amorphous oxide with a metal composition of In:Ga:Zn = 1:4:1, Ga atom (bonded to 5 O; 1.97 Å from the defect) at an O vacancy (charge +2; the missing O was bonded to 1 In, 1 Ga and 1 Zn; nearest metals Ga at 2.0 Å, Zn at 2.3 Å, In at 2.8 Å, Ga at 3.1 Å and Zn at 3.1 Å)
functional: DFT (r2SCAN)
remark: not checked against measurements; a learned potential made the glass; includes a lasting rearrangement of the glass; without the cell's charged background, about 0.2 eV higher per unit of positive charge; with the core hole its sign may differ
initial-state Ga 1s binding-energy shift (relative to its element's mean in the defect-free film): -0.12 eV
initial-state Ga 1s binding-energy shift (relative to the same atom without the defect): -0.06 eV

transition state 2 for aqueous-phase rupture of the Si–Ge bond by H₂O in a SiF3-Ge(GeH3)3 cluster representing SiGe, 3 further explicit waters, in pure water, associative path; at this point: Si-Ge breaks
functional: ωB97M-V/SMD//B3LYP-D4
Si-Ge Wiberg bond order (bond to the leaving group): 0.19
intrinsic atomic orbital charge on the central Si: 2.05 e
intrinsic atomic orbital charge on the leaving Ge: -0.40 e

single Mg adatom at a type-A step edge (square microfacet) of Ag(111)
functional: transition-state theory on PBEsol with r²SCAN+rVV10's prefactor
remark: the same calculation in r2SCAN+rVV10 missed its lab check on barriers
rate per path of descending the step by a hop (25 °C): 1.4e+06 s⁻¹
rate per path of descending the step by a hop (100 °C): 2.6e+07 s⁻¹
rate per path of descending the step by a hop (250 °C): 7.2e+08 s⁻¹
rate per path of descending the step by a hop (400 °C): 4.5e+09 s⁻¹

monoclinic HfO2 (P21/c), interstitial Ta, charge +3, atom: Ta with 7 O at 2.03 to 2.35 Å and 1 Hf at 2.52 Å, part of the defect
functional: PBEsol ΔSCF on r²SCAN geometries
remark: such values missed their lab check, which had only other elements; the ground state's spin is unsure; the frozen core may make Ta's shifts 10 to 20% too large
core-level Ta 4f binding-energy shift (relative to Ta on Hf's site at charge +1): -1.73 eV

clean Ir(111) surface, Br atom (bonded to Si) of intact adsorbed SiBr4, at a coverage of 0.98/nm²
functional: PBEsol ΔSCF on r²SCAN+rVV10 geometries
remark: not checked against measurements; at best metastable, as a reacted form is lower; a charge-transfer final state, so the main line may lie higher
core-level Br 3d5/2 binding-energy shift (relative to Br bonded to Si in gaseous SiBr4, after adding the adsorbate-free surface's work function): -2.13 eV

O vacancy near the amorphous HfO2/amorphous SiO2 interface (model 2), 0.6 Å into the amorphous SiO2 from interface 1, total charge 0, reaction: the O vacancy + H2 → 2 H on its cations
functional: HSE06 + transition-state theory with a kT/h prefactor
remark: one path at one site in one model; the bonds that change differ from those named; not checked against measurements
log10 of the zero-point-corrected forward rate per second (at 125 °C): -15.3
log10 of the zero-point-corrected forward rate per second (at 400 °C): -3.5
log10 of the zero-point-corrected reverse rate per second (at 125 °C): -18.5
log10 of the zero-point-corrected reverse rate per second (at 400 °C): -5.5

GeO2 film on the Ge(001) substrate, O atom (bonded to 2 Ge at 1.74 to 1.76 Å with an angle of 151°; 3.0 Å from the defect's centre; 1.3 Å into the amorphous GeO2 from the interface) at an O vacancy (charge 0; 0.1 Å into the amorphous GeO2 from the interface) in a stack
functional: r²SCAN ΔSCF on HSE06 geometries
remark: atoms' shifts narrowly missed their lab check; one small model of the interface
core-level O 1s binding-energy shift (relative to the mean line inside the amorphous GeO2 without the defect): -0.70 eV

wurtzite GaN (P63mc), In on Ga's site next to Mn on Ga's site, charge -1, spin 5/2, about Cs symmetry, nucleus: Ga with 4 N at 1.90 to 1.97 Å, 3.17 Å from the atom with the most spin
functional: hybrid DFT (HSE06)
quadrupole coupling eQVzz/h of ⁶⁹Ga: -13.4 MHz
field-gradient asymmetry η: 0.38
net spin on the atom (in its Voronoi cell): 0.007 electrons
net s spin on the atom (in its PAW sphere): 0.002 electrons
net p spin on the atom (in its PAW sphere): 0.003 electrons
net d spin on the atom (in its PAW sphere): 0.002 electrons